Calculated properties

Crystal	Symmetry	Case	Theory	Remark	Result	measured
rhombohedral Nb$_{3}$W$_{3}$Mn$_{7}$	R3m, No. 160	-	r²SCAN	-	volume per atom 15 Å³ per atom	-
K6MgSi8	Pa-3	-	r²SCAN	-	net magnetization 0.0 μB per atom	-
GaMoO4	I41/a	-	r²SCAN	-	G-modulus 82.4 GPa; E 225 GPa	-
orthorhombic Nb$_{4}$B	Pmc2$_{1}$, No. 26	-	r²SCAN	-	volumetric mass density 8.27 g/cm3; energy relative to competing phases 25 meV per atom; cohesive energy per atom 6.72 eV/atom; total density of states (TDOS) at E$_{F}$ 0.84 per eV per atom	-
orthorhombic GeVO$_{4}$	Cmmm, No. 65	-	r2SCAN+U	-	G-modulus 146 GPa; E 370 GPa	-
tetragonal Zn$_{2}$OS	I$\bar{4}$2d, No. 122	-	r²SCAN	-	net magnetization 0.0 μB per atom	-
rhombohedral LiMnCrS$_{3}$	R3c, No. 161	-	r²SCAN	-	volumetric mass density 3.69 g/cm3; energy relative to competing phases 88 meV per atom; cohesive energy per atom 4.01 eV/atom	-
chromium ruthenium oxide (CrRuO5)	P-1	-	r2SCAN+rVV10	-	net magnetization 0.1 μB per atom	-
Ta3Mo3C	P4/mmm	-	r²SCAN	-	volume per atom 15 Å³ per atom	-
rhombohedral Sb$_{2}$Po$_{2}$Se	R$\bar{3}$m, No. 166	-	r2SCAN+D4	-	volume per atom 32 Å³ per atom	-
orthorhombic BeB$_{2}$O$_{4}$	Pna2$_{1}$, No. 33	-	r²SCAN	-	incompressibility 207 GPa	-
cubic Ag$_{3}$CuTeSe	I2$_{1}$3, No. 199	(1 1 1) surface	r2SCAN+rVV10	perhaps lowered by a distortion	specific surface energy 0.5 J/m²	-
orthorhombic La$_{12}$CoNiSb$_{10}$Te$_{2}$	Pmm2, No. 25	double counting: fixed, bands: r2scan, kelvin: 600	r2SCAN+DMFT at 600 K with a fixed double counting	-	magnetic-ion PDOS normalized to the total DOS at the poorer DMFT gap edge (0 when the gap is absent or determined by a wide band) 0.00 %	-
Na2BeO2	Ibam	(121) surface	r²SCAN	-	specific surface energy 0.8 J/m²	-
orthorhombic LaCo$_{2}$F$_{7}$	Pnma, No. 62	-	r2SCAN+U	-	formation enthalpy -3.2 eV/atom	-
hexagonal HoRh$_{3}$B$_{2}$	P6/mmm, No. 191	-	r²SCAN	-	volume per atom 13 Å³ per atom	-
Mo(N3)2	P-3m1	-	PBEsol	-	net magnetization 0.0 μB per atom	-
monoclinic Y$_{5}$FeRu	Cc, No. 9	double counting: fixed, bands: r2scan, kelvin: 600	r2SCAN+DMFT at 600 K with a fixed double counting, paramagnetic	-	band gap of the paramagnetic state from DMFT 0.0 eV; correlation-induced mass enhancement calculated with DMFT 1.10; γ per formula unit (DMFT) 15.9 mJ/(mol K²); max. long-lived local moment m$_{z}$ (DMFT, PM phase) 0.40 μ_B; maximum DMFT instantaneous local moment √⟨m_z²⟩ 1.84 μ_B	-
triclinic SnGeSiS$_{6}$	P$\bar{1}$, No. 2	-	r2SCAN+rVV10	-	formation enthalpy -0.5 eV/atom	-
orthorhombic SiB$_{2}$O$_{5}$	Pbam, No. 55	-	r²SCAN	-	formation enthalpy -2.6 eV/atom	-
Ni2Fe3AlO8	Imma	-	r2SCAN+U	-	calculated band gap 2.2 eV	-
kesterite Ag$_{2}$ZnSiS$_{4}$	-	-	HSE06 with spin-orbit coupling	-	calculated band gap 2.8 eV	Ag2ZnSiS4 (monoclinic, Pc): band gap 3.28 eV (direct)
orthorhombic Y$_{2}$IrSe$_{5}$	Pbam, No. 55	-	r2SCAN+rVV10	-	volumetric mass density 7.30 g/cm3; energy relative to competing phases 103 meV per atom; cohesive energy per atom 5.15 eV/atom; total density of states (TDOS) at E$_{F}$ 0.29 per eV per atom	-
orthorhombic Sr$_{3}$Co$_{2}$Ni$_{4}$P$_{6}$	Immm, No. 71	-	r²SCAN	not an altermagnet	current spin polarization along the optimal direction 0.00 %; max. AM spin splitting 0.00 eV; mean altermagnetic band splitting 0.000 eV	-